With CCSD(T)//ωB97X-D3(BJ), we obtain for the gas-phase ligand-exchange reaction HfI₄ + AlCl₃ → HfClI₃ + AlCl₂I (remark: not checked against measurements) a reaction enthalpy at 298 K of 0.8 kJ/mol. With PBEsol at r2SCAN's lattice, we obtain for a defect pair of the H interstitial and the H interstitial in wurtzite ZnO (P6₃mc) (charge 0, C3v symmetry, local vibrational mode: the 3rd highest of 3, mainly a rattling of the whole H2 molecule) a harmonic wavenumber of 692 cm-1. Calculations on the third transition state in the aqueous cleavage of the Zr-O bond of Zr(OH)3-OSi(OH)3 (a cluster model of a silicate of Zr) by H2O2 (keeping its O-O bond) (3 further explicit waters, etchant at 1 mol/L, a path on which the metal first binds the new group; at this point: Zr-O forms and 2 H transfers) with ωB97M-V/SMD//B3LYP-D4 yield a Zr-O Wiberg bond order (bond to the leaving group) of 0.37, an intrinsic atomic orbital charge on the central Zr of 1.68 e, an intrinsic atomic orbital charge on the leaving O of -0.96 e and a Zr-O Wiberg bond order (forming bond) of 0.55. With r2SCAN, we obtain for a substitutional Be impurity at the In site in c-In₂O₃ (on the In site with 6 O neighbours at a mean 2.19 Å, net spin 1 μB at charge 0 and 0 μB at charge -1) (remark: the same atoms are lower as another defect; the host also self-traps holes; such energies were too low in their lab check) a vertical photoionization energy (hole release from charge 0) of 1.44 eV. With CCSD(T)//PBE0-D3(BJ), we obtain for the gas-phase reaction AlCl2(NMe2) → AlHCl2 + MeN=CH2 (remark: not checked against measurements) a reaction enthalpy at 298 K of 182.0 kJ/mol. With rev-vdW-DF2//r2SCAN+rVV10, we obtain for the reaction HCOOH → CHO2* + H* (by C-H scission) on bare copper(111) (0.88 nm² cell) (remark: not checked against measurements) a reaction energy (from the separated reactants to the adsorbed products) of 0.03 eV. With PBEsol, we obtain for polar orthorhombic (Pca21) HfO₂ with Y on 12.5% of the cation sites and Nb on 12.5% of the cation sites (stress-free, one quasi-random Hf24Y4Nb4O64 cell, single domain, axis 1 the long one and 3 along the polarization as counted from fluorite) (remark: not checked against measurements) a piezoelectric constant e33 of -1.53 C/m², a piezoelectric constant e31 of -1.91 C/m², a piezoelectric constant e32 of -1.58 C/m², a piezoelectric constant e15 of -0.29 C/m² and a piezoelectric constant e24 of 0.80 C/m². With r2SCAN-D4//ωB97X-D3(BJ), we obtain for gaseous OsO4 (name: osmium tetroxide) (remark: not checked against measurements) a vertical electron affinity of 1.53 eV, an adiabatic electron affinity of 2.05 eV and an anion vertical detachment energy of 2.30 eV. Calculations on an O atom (bonded to 1 In and 2 Ga at 1.89 to 2.07 Å) in amorphous indium gallium zinc oxide with an atomic ratio of In:Ga:Zn = 2:2:1 (defect-free, quenched sample 5) with LAK on r2SCAN geometries (remark: such values missed their lab check; a learned potential made the glass) yield a quadrupole coupling C_Q of ¹⁷O of 3.31 MHz. Calculations on a defect pair of a substitutional Ta impurity at the Ti site and a Ti vacancy in rocksalt TiN (Fm3̄m) (in the lowest form on its migration path) with r2SCAN (remark: not checked against measurements) yield a relaxation volume of -0.6 Å³. With r2SCAN, we obtain for a free-standing 0.6 nm diameter [100] nanowire of TaP (I4₁md) (6 atoms per repeat, as Ta3P3) a share of the bulk's bonds lost in the ideal cut (bonds of up to 3.03 Å) of 33 % and a share of undercoordinated atoms in the ideal cut of 100 %. With B2GP-PLYP-D3(BJ)//ωB97X-D3(BJ), we obtain for the gas-phase dissociative ionization e⁻ + MgBr → Mg + Br⁺ + 2 e⁻ (remark: not checked against measurements) a thermochemical threshold energy at 0 K of 14.34 eV. With r2SCAN on r2SCAN+rVV10 geometries, we obtain for a surface O atom (bonded to H, and to C of the adsorbate; accepting an H bond from O, donating an H bond to O; 0.6 Å above the adsorbate-free surface's top heavy atom) beside reacted CH2 (turned into CH3O (with OH from the slab, on Si)) on α-quartz SiO2(0001) with 9.7 geminal silanols per nm² (coverage 0.70 per nm²) (remark: other products may be lower) a Bader charge of O (ground state) of -1.22 e and a Bader charge of O (with the core hole, counting its charge) of -0.74 e. With r2SCAN, we obtain for the W interstitial in α-GaN (net spin 1 μB at charge +3 and 2 μB at charge +2, in a metastable form at charge +2) (remark: from an extrapolated curve; such values missed their lab check) a relaxation energy (charge +2, from the geometry of charge +3) of 0.51 eV and a Huang Rhys factor (charge +2, from the geometry of charge +3) of 24. With TASK on r2SCAN geometries, we obtain for InGaZnO₄ (R3m) containing 3.1×10²¹ cm⁻³ of Sc_In defects (25% of In sites) (crystal with Ga and Zn in separate layers, periodic array of neutral dopants, at the undoped r2SCAN lattice, no spin-orbit coupling) (remark: not checked against measurements) a band velocity relative to the undoped band's (corrected for the array's band folding, conduction band, at the level that one electron per dopant would reach) of 0.94, a spectral weight kept by the unfolded band (conduction band, at the level that one electron per dopant would reach) of 91 %, a share of the band on Sc (conduction band, at the level that one electron per dopant would reach) of 4.1 % and a share of the band on the replaced atom before doping (conduction band, at the level that one electron per dopant would reach) of 5.8 %. With RPBE//rev-vdW-DF2, we obtain for CH₃C(CH₃)OH(a) → CH₃C(CH₃)O(a) + H(a) on the Rh(111) facet (remark: not checked against measurements) a reaction energy (each species adsorbed separately) of -0.16 eV.